| compound | space group | system | functional | remark | result |
|---|---|---|---|---|---|
| amorphous HfO2 with 6.7×10¹⁴ OH/cm² | - | reaction O-H* + AlCl3 → O-AlCl2* + HCl (first ligand exchange), slab model with a 1.19 nm² lateral cell | transition-state theory on HSE06-D3(BJ)//r²SCAN+rVV10 | r2SCAN+rVV10 missed its lab check on barriers; a higher saddle may lie on the way; a more strongly bound state lies off this path; one patch of a glass that a learned potential made; the products lie above the transition state | log10 of the rate constant in s⁻¹ from the adsorbed state at 100 °C 1.9; log10 of the rate constant in s⁻¹ from the adsorbed state at 200 °C 4.1; log10 of the rate constant in s⁻¹ from the adsorbed state at 300 °C 5.6; log10 of the rate constant in s⁻¹ from the adsorbed state at 400 °C 6.6 |
| stack of nitrided GeO2 on Ge(001) | - | interface #1 | hybrid DFT (HSE06) | one small model of the interface; this method missed its lab check | valence band offset, E_VBM(Ge) − E_VBM(a-GeO2) 3.50 eV; conduction band offset, EC(a-GeO2) − EC(Ge) 1.02 eV |
| θ-alumina | C2/m | lithium at an interstitial site, at the global minimum of its migration energy profile | DFT (PBEsol) | not checked against measurements | charge-state +1 relaxation volume, Fermi level pinned to the valence band edge 6.7 Å3; relaxation volume (charge state +1, electron reservoir at the CBM) 13.8 Å3 |
| Cl_O defect in a-In-Ga-Zn-O with a cation ratio of In:Ga:Zn = 2:1:2 | - | Fermi level at Ec, reference states 1/2 Cl2 and 1/2 O2, first shell of the O site before defect formation: Ga 1.94 Å, Zn 1.98 Å, Zn 1.99 Å, In 2.22 Å | DFT (r2SCAN) | a learned potential made the glass; not checked against measurements; one site in one model; in a larger cell the conduction band may take its electrons; includes a lasting rearrangement of the glass | defect formation energy, q = -1 3.73 eV |
| amorphous InGaZnO4 | - | Zn atom (bonded to 4 O; 3.00 Å from the defect) at an O vacancy holding one H (charge +1; as H on metal; the missing O was bonded to 3 In; nearest metals In at 2.0 Å, In at 2.1 Å, In at 2.3 Å, Zn at 3.1 Å and In at 3.1 Å) | HSE06 on r²SCAN geometries | such values missed their lab check; a learned potential made the glass | zinc-67 quadrupolar coupling C_Q 27.8 MHz |
| reaction OH* → H* + O* on Co/Si-terminated CoSi(100) precovered with 15.4 Si per nm² | - | slab area 1.17 × 10⁻¹⁴ cm² per cell | r²SCAN+rVV10//rev-vdW-DF2 | the same calculation in rev-vdW-DF2 missed its lab check on clean surfaces' barriers; the surface itself rearranges; the layer rearranges into a higher form than its reference, and a lower one may exist; the barrier may be too high, as the path starts above the reactants' lowest state; the slab's lower magnetic state isn't used | ETS − E(separately adsorbed products) 1.75 eV |
| α-cristobalite SiO2(101) with a single-silanol surface concentration of 4.9 × 10¹⁴ cm⁻² | - | reaction O-H* + GeCl4 → O-GeCl3* + HCl (first ligand exchange), simulation box cross-sectional area: 1.63 nm2 | r²SCAN+rVV10 | charges from the smooth valence density | q_Bader(reacting O) at the TS -1.45 e; q_Bader(reacting H) at the TS 0.69 e; q_Bader(reacting Ge) at the TS 2.02 e; q_Bader(reacting Cl) at the TS -0.65 e |
| the aqueous cleavage of the Si-N bond of Si(OH)2-NH in the ring Si(OH)2NH(SiH2NH)2 (a cluster model of silicon nitride) by water (helped by H3PO4) | - | 3 further explicit waters, etchant at 1 mol/L, an alternative to the lowest path found, associative path | PBE0-D3(BJ)/SMD//B3LYP-D4 | this method missed its lab check; ωB97M-V's Si-N barriers are far below those from measured etch rates | Gibbs free energy barrier at 25 °C (largest rise from the reactants or any preceding minimum) 45.7 kJ/mol |
| (21-32) twin boundary in TiB2 with the AlB2 structure | - | - | RPBE | not checked against measurements | interfacial energy of the grain boundary 3.342 J/m2 |
| vacant O site in amorphous In–Ga–Zn oxide (In:Ga:Zn = 1:1:2) | - | number of atoms: 162, sample index: 7 | HSE06 (relaxed in HSE06) + transition-state theory with r²SCAN prefactors | a learned potential made the glass; not checked against measurements; corrected for the glass's own relaxation | diffusion activation energy of the defect (charge state +2, 100–400 °C) 1.45 eV; log10 of the diffusion pre-exponential factor D0 in cm²/s, charge state +2, 100 to 400 °C -1.5 |
| Li2 Pd1 | P6/mmm | r²SCAN geometry | r²SCAN + spin-orbit coupling | the lattice has imaginary phonons at 295 K in one or more functionals | ⟨vF⟩ 9.51 ×10⁵ m/s |
| tetragonal barium titanate | P4mm | boron incorporated on the barium sublattice, chemical potentials referenced to the elemental phases | hybrid DFT (HSE06) | the perfect host is probably unstable at 0 K; not checked against measurements | midgap formation energy 2.15 eV; most stable charge state with the Fermi level at midgap 1 e; formation energy E_f of the defect with charge +1 for a Fermi level at the top of the valence band 0.47 eV; formation energy E_f of the defect with charge 0 for a Fermi level at the top of the valence band 3.80 eV |
| monoclinic zirconia | P2_1/c | pair made of carbon incorporated on the oxygen sublattice and a missing oxygen atom, lowest-energy configuration for each charge state | DD-r²SCAN | not checked against measurements | charge-state -2 relaxation volume, Fermi level pinned to the valence band edge 8.9 Å3; relaxation volume (charge state -2, electron reservoir at the CBM) 8.3 Å3; change in formation energy per unit tensile biaxial strain in the (001) plane for charge state -2 with the Fermi level at the valence band maximum -145 meV/%; strain sensitivity of the charged-state formation energy at the VBM, q = -2, uniaxial tensile stress along [100], signed per unit tensile strain -144 meV/% |
| a-InGaO (In:Ga = 1:5) | - | Ga atom (bonded to 4 O; to 5 O without the defect; 2.14 Å from the defect) at an O vacancy (charge +2; the missing O was bonded to 3 Ga; nearest metals Ga at 2.1 Å, Ga at 2.6 Å, Ga at 2.7 Å, Ga at 3.1 Å and Ga at 3.4 Å) | DFT (r2SCAN) | not checked against measurements; a learned potential made the glass; includes a lasting rearrangement of the glass; without the cell's charged background, about 0.2 eV higher per unit of positive charge; with the core hole its sign may differ | Ga 1s binding energy shift in the initial-state approximation, relative to the Ga mean in the pristine film 0.04 eV; change in the atom's initial-state Ga 1s binding energy on introducing the defect 0.11 eV |
| one additional O atom incorporated in an amorphous Ir45Ta55 matrix | - | mean across supercells, quantum tunneling not included | r²SCAN + harmonic transition-state theory | not checked against measurements; a site's energy may be too low, if the glass itself settled; for H in metallic glasses such barriers are mostly above the measured ones; a learned potential made the glass; may be off by several orders of magnitude | log₁₀[D(25 °C)/(m²/s)] -43.9; log₁₀[D(100 °C)/(m²/s)] -36.4; log₁₀[D(400 °C)/(m²/s)] -23.1 |
| the gas-phase reaction AlCl3(NH3) → AlCl3 + NH3 | - | - | a collision-limit estimate on PBE0-D3(BJ) | not checked against measurements | log10 of an upper bound on the high-pressure rate constant in s⁻¹ at 200 °C -0.2; log10 of an upper bound on the high-pressure rate constant in s⁻¹ at 300 °C 2.9; log10 of an upper bound on the high-pressure rate constant in s⁻¹ at 400 °C 5.0 |
| clean CoSi2(111) surface with Si–Co–Si trilayer termination | - | C atom (bonded to 3 H and C; one of 2 alike) of intact adsorbed SiH3(NEt2), at a coverage of 0.91/nm² | PBEsol ΔSCF on r²SCAN+rVV10 geometries | not checked against measurements; at best metastable, as a reacted form is lower | core-level C 1s binding-energy shift (relative to C bonded to 3 H and C in gaseous SiH3(NEt2), after adding the adsorbate-free surface's work function) -0.48 eV |
| the reaction CH2NH2* → CH2* + NH2* on Si-terminated TaSi2(10-12) | - | - | RPBE//rev-vdW-DF2 | - | intrinsic activation energy of the surface step, from the adsorbed reactant 1.16 eV |
| atomic O adsorbed on Si0.5Ge0.5(100)-(2×1), with one H on each dimer atom | - | surface coverage 0.82 /nm² | HSE06-D3//r²SCAN+rVV10 | not checked against measurements; one random arrangement of the alloy; a bond of the surface opens | adsorption energy (negative if bound) -6.18 eV; adsorption energy relative to ½ O2 -3.47 eV |
| bare tungsten(110) | - | bis(ethylbenzene)molybdenum adsorbed, 1.13 nm² of surface per supercell | optB88-vdW//r²SCAN+rVV10 | not checked against measurements; a lower, reacted state exists; a structure isn't fully relaxed; crowded by its periodic images; the adsorbed molecule has a nearly broken bond | adsorption energy for molecular (undissociated) adsorption, negative if favorable -3.85 eV |
| the gas-phase dissociative ionization e⁻ + PtS → Pt + S⁺ + 2 e⁻ | - | - | B2GP-PLYP-D3(BJ)//ωB97X-D3(BJ) | not checked against measurements; includes a large, rough spin-orbit shift; a ground state's spin is unsure | reaction threshold energy from thermochemistry at 0 K 14.38 eV |
| a-HfF4 | - | reaction Hf* + F* + Al(CH3)3(g) → Hf(CH3)* + AlF(CH3)2(g) at a top Hf atom (originally bonded to 6 F), periodic surface cell, 1.39 nm² in area | RPBE//r²SCAN+rVV10 | not checked against measurements; one site of one small amorphous model | reaction energy of the ligand's uptake 0.34 eV |
| the reaction Mo(N(CH3)2)2N* → Mo(N(CH3)2)N* + N(CH3)2* on Mo/N-terminated β-Mo2N(001) | - | - | rev-vdW-DF2 | - | d(Mo–N) at the transition state for the bond being cleaved 2.69 Å; imaginary frequency of the transition state (magnitude, rigid slab) 171 1/cm; q_Bader(ads) at the TS -1.09 e; ΔZPE‡ (forward) -0.09 eV |
| gas-phase dissociative ionization e⁻ + AsMe2(iPr) → AsMe(iPr)⁺ + CH3 + 2 e⁻ | - | - | r²SCAN-D4//ωB97X-D3(BJ) | not checked against measurements | reaction threshold energy from thermochemistry at 0 K 9.94 eV |